formula, symmetry, system, method, remark, result
InCaCsBr6, "P312, no. 149", "(11-20) slab, 14.4 Å thick layer", PET-OMat-S (machine-learned potential), -, E_surf 0.10 J/m^2
Co3Ta2Si, "P63/mmc, no. 194", "(10-10) slab, 4.2 Å thick layer", DFT-PBEsol, -, E_surf 3.33 J/m^2
NiTi2, "Fd-3m, no. 227", "substitutional In impurity at the Ti site (In_{Ti}) (6-fold site), 1 out of 16", optB88-vdW, doubtful: it includes the strain energy of another functional's geometry, substitution energy E_sub 0.61 eV
Al4NiIrRu2, "Pmm2, no. 25", -, PET-OMat-S (machine-learned potential), -, volume per atom 13.2 Å^3/atom
TcF2Cl2, "Cmmm, no. 65", "neutral vacancy on the Tc sublattice (V_{Tc}), supercell size: 30 atoms, reference: pure elements", rVV10, -, formation enthalpy 5.75 eV
AgPtY, "Cmcm, no. 63", -, DFT-PBEsol, -, lowest Γ-point phonon frequency excluding acoustic modes (imaginary reported as negative) 69.88 cm⁻¹
CrNa2KO4, "I-42m, no. 121", -, PET-OMat-S (machine-learned potential), without LO-TO splitting, highest optical phonon frequency at Γ 750 cm⁻¹
CoLiPO4, "C2/c, no. 15", "neutral Co-on-Li antisite defect (Co_{Li}), supercell of 42 atoms", DFT-PBEsol, -, total magnetic moment per cell 20 μ_B; maximum site-projected spin moment 2.507 μ_B
In3Pt2, "P-3m1, no. 164", "substitutional Sn impurity at the In site (Sn_{In}) (11-fold site), 1 out of 18", DFT-HSE06, -, mean density of states in a window of roughly ±0.4 eV centred on EF 0.212 states/eV per atom
ZnAu2Pt, "P4/mmm, no. 123", -, HISS, -, mean density of states in a window of roughly ±0.4 eV centred on EF 0.141 states/eV per atom
PdAg2F4, -, "(010) slab, approximately 9 Å thick, indexed in the ordered unit cell, with Br on the outermost F sites", DFT-HSE06, -, ionisation energy 6.71 eV
In2ZnTi, "P4/mmm, no. 123", "substitutional Au impurity at the Zn site (Au_{Zn}), 1 out of 8", GAM, -, mean density of states in a window of roughly ±0.4 eV centred on EF 0.444 states/eV per atom